Calculated properties

- F transport along the (20$\bar{2}$1)/[1$\bar{2}$10] symmetric tilt grain boundary in hexagonal close-packed Ru: RPBE (remark: the same calculation in r2SCAN missed its lab check) activation energy including any defect formation (along [1-210]) 1.97 eV, activation energy including any defect formation (along [10-1-4]) 3.55 eV, activation energy in the easiest direction minus the bulk's 0.02 eV, activation energy in the easiest direction minus the bulk's, plus the segregation energy -1.51 eV
- amorphous Ga-Zn oxide (Ga:Zn = 1:5), Zn atom (bonded to 4 O; 3.44 Å from the defect) at an O vacancy with one H 2.3 Å away (charge -1; as H on metal; the missing O was bonded to 2 Ga and 1 Zn; the metals nearest to the vacant site are Ga at 1.6 Å, Ga at 1.8 Å, Zn at 2.5 Å, Zn at 2.9 Å and Zn at 3.3 Å): HSE06 on r²SCAN geometries (remark: such values missed their lab check; a learned potential made the glass; metals trap two of the electrons, and in HSE06 such forms are almost never as stable as charge +1) quadrupole coupling C_Q of ⁶⁷Zn -17.6 MHz
- ordered Hf$_{0.5}$Zr$_{0.5}$O$_{2}$ (Pc), lanthanum-lanthanum pair ($\mathrm{La_{Hf}}$–$\mathrm{La_{Zr}}$), 0 charge state, polar o-phase, Hf and Zr ordered on alternate (001) planes: r2SCAN Bader charge of O (one atom 4.0 Å from the defect's centre) -1.31 e, Bader charge of O (one atom 4.5 Å from the defect's centre) -1.34 e, Bader charge of O (one atom 5.1 Å from the defect's centre) -0.74 e
- bare Ag(111), Mo atom (in ClMoO2; bonded to 2 O and Cl, and to Ag of the surface) of the adsorbed product of the step MoO2Cl2 → MoO2Cl* + Cl*, coverage 0.87 per nm²: RPBE ΔSCF on r²SCAN+rVV10 geometries (remark: its lab check passed, but had no case like this; its calibration, in a metal, may not carry over; the product may have lower forms; less sure for a transition metal in a compound) core-level Mo 3d5/2 binding energy (from the Fermi level, calibrated to one measured line) 229.52 eV
- ferroelectric orthorhombic HfO$_{2}$, nitrogen-scandium pair ($\mathrm{N_{O}}$–$\mathrm{Sc_{Hf}}$), charge +3, spin 1/2, on the O site with 3 Hf at a mean 2.10 Å, about C1 symmetry, nucleus: O with 4 Hf at 2.11 to 2.34 Å, 3.61 Å from the atom with the most spin: HSE06 (remark: the electron may be partly the host's own) principal ¹⁷O hyperfine value (smallest in size) -1.61 MHz, principal ¹⁷O hyperfine value (middle in size) -1.65 MHz, principal ¹⁷O hyperfine value (largest in size) -6.39 MHz, core-polarization part of the isotropic ¹⁷O hyperfine coupling 1.15 MHz
- bare Pnma-NiSi(010) (shortest cell edge along b), O atom (bonded to C; O-C 1.19 Å; one of 2 alike) of intact adsorbed dicobalt hexacarbonyl tert-butylacetylene, surface coverage 0.44 nm⁻²: r²SCAN ΔSCF on r²SCAN+rVV10 geometries (remark: its lab check passed, but had no case like this; the thin slab distorts; the surface is metastable, as it has a lower form; partly dissociated, with a bond stretched by over 18%; a bond of the surface opens) core-level O 1s binding energy (from the Fermi level, calibrated to one measured line) 530.76 eV
- wurtzite AlN (P63mc), Hf on Al's site next to Hf on Al's site, charge 0, spin 1, about Cs symmetry, nucleus: Al with 4 N at 1.85 to 1.90 Å, 3.03 Å from the atom with the most spin: PBEsol on HSE06 geometries (remark: the ground state is unsure; the isotropic part lacks core polarization) isotropic ²⁷Al hyperfine coupling a 9.38 MHz, axial ²⁷Al hyperfine coupling b (A∥ = a + 2b) -0.53 MHz
- O interstitial near the Si(001) interface with Si$_{4}$O$_{5}$N$_{2}$, 2.3 Å into the Si from interface 1, bonded to 2 Si at charge 0: r2SCAN (remark: one site in one model; shallow levels aren't counted) stable charge across the gap of Si 0.00 e
- hexagonal La$_{2}$O$_{3}$ (P$\bar{3}$m1), aluminum-zirconium pair ($\mathrm{Al_{La}}$–$\mathrm{Zr_{La}}$), charge 0, spin 1/2, about Cs symmetry, nucleus: La with 7 O at 2.39 to 2.74 Å, 3.54 Å from the atom with the most spin, mean of 2 alike: DD-PBE0 on HSE06 geometries (remark: hardly checked against measurements for such a metal; this charge is never the stable one; the isotropic part lacks core polarization) isotropic ¹³⁹La hyperfine coupling a -0.08 MHz, axial ¹³⁹La hyperfine coupling b (A∥ = a + 2b) 3.82 MHz
- CH3OH adsorbed on Ir(211) precovered with 1.6 hfac per nm², 1.82 nm² cell, hfac: hexafluoroacetylacetonate: rev-vdW-DF2 (remark: this method missed its lab check on clean surfaces) adsorption energy (negative if bound) -1.54 eV
- low-cristobalite SiO$_{2}$(101) (single-silanol coverage: 4.9 nm⁻²), band of the Si-O stretch of OH bonded to Si (mixed with the bend of OH bonded to Si; motion of the slab's own bonds; 7 modes per cell) at the reacting site before the step O-SiMe3* + Al2Me6 → O-Al2Me5* + SiMe4 (earlier: SiMe3(NMe2) binds at O-H and loses NMe2 as HNMe2), A$_{cell}$ = 1.6 nm²: PBEsol (remark: such values missed their lab check in r2SCAN+rVV10) harmonic wavenumber (intensity-weighted mean) 907 cm-1
- bare diamond(100), with symmetric dimers (2×1), O atom (in C2H5O; bonded to C, and to C of the surface) of reacted EtOH (split into C2H5O (on C) and H (on C)), surface coverage 0.99 nm⁻²: HSE06 ΔSCF on r²SCAN+rVV10 geometries (remark: not checked against measurements; other products may be lower) core-level O 1s binding-energy shift (relative to O bonded to H and C in gaseous EtOH) -0.91 eV
- Hf(NH)Cl* → HfCl* + NH* on Hf/N-terminated HfN(100): optB88-vdW//rev-vdW-DF2 (remark: this method puts whole depositions too far uphill) reaction energy (each species adsorbed separately) 2.32 eV
- 4H-SiC, silicon-carbon pair ($\mathrm{Si_{C}}$–$\mathrm{C_{i}}$), 4H polytype, charge +1, spin 1/2, on the quasi-cubic site of C, about Cs symmetry, nucleus: C with 1 C at 1.43 Å and 3 Si at 1.80 to 1.91 Å, part of the defect and with the most spin: HSE06 (remark: this charge is never the stable one) principal ¹³C hyperfine value (smallest in size) 11.7 MHz, principal ¹³C hyperfine value (middle in size) 14.3 MHz, principal ¹³C hyperfine value (largest in size) 180 MHz, core-polarization part of the isotropic ¹³C hyperfine coupling -66.4 MHz
- gaseous Sb(NH2)2, name: diamidoantimony: binary-encounter-Bethe (BEB) theory on G0W0 levels//ωB97X-D3(BJ) (remark: not checked against measurements) total electron-impact ionization cross section at 50 eV 10.6 Å², total electron-impact ionization cross section at 70 eV 10.8 Å², total electron-impact ionization cross section at 100 eV 10.2 Å², total electron-impact ionization cross section at 200 eV 7.85 Å², total electron-impact ionization cross section at 500 eV 4.48 Å², total electron-impact ionization cross section at 1000 eV 2.69 Å²
- the reaction Si2H6* → 2 SiH3* on Co/Si-terminated CoSi(100) precovered with 0.6 iPr-dad per nm², 1.56 nm² cell, iPr-dad: 1,4-diisopropyl-1,4-diazabutadiene: harmonic transition-state theory on RPBE//rev-vdW-DF2 (remark: it may split as it lands) log10 of the forward rate constant in s⁻¹ (200 °C) 5.8, log10 of the forward rate constant in s⁻¹ (300 °C) 6.9, log10 of the forward rate constant in s⁻¹ (400 °C) 7.7